r2SCAN+D3(BJ) gives orthorhombic carbon ditelluride (CTe2) (#64) (under 3 GPa pressure) a cell volume per atom of 26.7 Å^3/atom.
r2SCAN+D3(BJ) gives monoclinic AgCuC8N6 (#8) (remark: doubtful) a cell parameter a of 10.97 Å.
r²SCAN gives LaLuCu2O6 (R32) (at 4 GPa) a relative volume variation of -2.035 %.
MACE-MPA-0 (machine-learned potential) predicts that tetragonal Ir2RhCo4Ni intermetallic (#123) has a cell volume per atom of 12.4 Å^3/atom.
GGA-PBEsol predicts that tetragonal Al4GaAs2Sb3 (#119) ((001) in-plane biaxial strain of -1%) has a CBM effective mass of 0.18 m0.
r²SCAN predicts that orthorhombic YBa4SbO8 (#65) has a CBM effective mass of 0.55 m0.
HSE06 gives tetragonal Ti4MnCu intermetallic (#123) (remark: doubtful: it includes the strain energy of another functional's geometry) a heat of formation of 0.16 eV per atom.
GGA-PBEsol gives ScZr2Rh4Zn (R-3m) (+3% biaxial strain in the (11-20) plane) a density of states within about 0.2 eV of the Fermi energy of 0.544 states/eV per atom, a total energy per atom referenced to zero strain of 15.47 meV/atom and a half-trace of the in-plane stress tensor (compression negative) of 5.036 GPa.
TM gives RhHf (Pm-3m) a density of states within about 0.2 eV of the Fermi energy of 0.915 states/eV per atom and a Fermi velocity averaged over the Fermi surface of 5.552 10⁵ m/s.
HSE06 predicts that monoclinic rhodium tin germanide Rh10SnGe5 (#6) has a cell volume per atom of 14.2 Å^3/atom.
r²SCAN gives rhombohedral Al3GaBAs5 (#160) (R3m site ordering, fraction of unlike pairs = 21%) a CBM effective mass of 0.11 m0.
r²SCAN predicts that hexagonal yttrium copper sulfide Y2Cu2S (#187) has a heat of formation of -0.98 eV per atom.
rSCAN gives monoclinic indium gallium sulfide In3GaS4 (#8) ((100) in-plane biaxial strain of +2%) a theoretical E_g of 0.83 eV.
HSE06 predicts that orthorhombic Ba3SiBr2 (#71) has a theoretical E_g of 0.35 eV.
GGA-PBEsol predicts that orthorhombic barium strontium zirconium oxide BaSrZr2O6 (#38) has a cell parameter a of 8.309 Å, a lattice parameter b of 5.877 Å, a unit cell dimension c of 5.894 Å, a ρ_calc of 5.808 g/cm^3 and an average nearest-neighbour interatomic distance of 2.208 Å.
HSE06 predicts that monoclinic Cd3Sn3Se2Te4 (#8) (lattice fixed to that of Sn3Ge3Se2Te4) has a theoretical E_g of 0.00 eV.
LDA gives cubic cesium lead chloride a theoretical E_g of 1.32 eV.
GGA-PBEsol predicts that fergusonite lutetium niobate (#15) (lattice fixed to that of DyNbO4) (remark: doubtful) has a CBM effective mass of 1.59 m0.
MACE-MPA-0 (machine-learned potential) gives rhombohedral MoWSi3C5 (#160) a cell volume per atom of 11.4 Å^3/atom.
r²SCAN predicts that hexagonal Lu2AsTe (#194) has a density of states within about 0.2 eV of the Fermi energy of 0.407 states/eV per atom, a Voigt–Reuss–Hill shear modulus of 52.46 GPa, a VRH Young's modulus of 129.0 GPa, an elastic tensor component C11 of 135.4 GPa, an elastic tensor component C12 of 44.29 GPa and an elastic tensor component C13 of 54.21 GPa.
GGA-PBEsol gives rhombohedral copper cobalt tin silicide Cu4Co8Sn3Si (#166) a cell volume per atom of 12.0 Å^3/atom.
mBJ gives trigonal lanthanum lutetium oxide (LaLuO3) (#156) a hole effective mass (harmonic mean over directions) of 1.647 m0.
r²SCAN predicts that tetragonal Ti5In4Ga intermetallic (#123) (ε = +3% along [110], all other strain components zero) has a theoretical E_g of 0.00 eV.
HSE06 predicts that AgAl3P2Se2 (P-4m2) (on the lattice of AgAl3As2Se2) has a theoretical min. direct gap of 2.312 eV.
SCAN+rVV10 predicts that hexagonal dihafnium sulfide (Hf2S) (#194) has a theoretical E_g of 0.00 eV.
r²SCAN gives TaPtSi (Cmcm) a bulk modulus B of 242 GPa.
GGA-PBEsol gives Ca2YSe3 (P-3m1) a density of states within about 0.2 eV of the Fermi energy of 0.234 states/eV per atom, a Voigt–Reuss–Hill shear modulus of 39.78 GPa, a VRH Young's modulus of 98.37 GPa, an elastic tensor component C11 of 112.8 GPa, an elastic tensor component C12 of 30.69 GPa and an elastic tensor component C13 of 42.98 GPa.
HSE06 gives monoclinic strontium lead oxide Sr2Pb3O8 (#12) (lattice fixed to that of Sr2Sn3O8) a theoretical E_g of 2.94 eV.
MS-PBEl predicts that tetragonal Pd4Al intermetallic (#87) has a density of states within about 0.2 eV of the Fermi energy of 0.645 states/eV per atom.
PET-MAD-S 1.6 (machine-learned potential) gives tetragonal TaW2Mo13 intermetallic (#123) a Voigt–Reuss–Hill shear modulus of 98.86 GPa, a VRH Young's modulus of 251.5 GPa, an elastic tensor component C11 of 322.2 GPa, an elastic tensor component C12 of 114.2 GPa, an elastic tensor component C13 of 114.8 GPa and an elastic tensor component C33 of 321.2 GPa.
r²SCAN gives hexagonal scandium silver silicide ScAgSi (#189) a ρ_calc of 5.667 g/cm^3, an average nearest-neighbour interatomic distance of 2.666 Å, a cell parameter a of 6.761 Å, a unit cell dimension c of 4.016 Å and a Sc-site bond length averaged over the 15 nearest neighbours of 3.134 Å.
r²SCAN predicts that orthorhombic SrCaPb intermetallic (#62) has a CBM effective mass of 0.26 m0.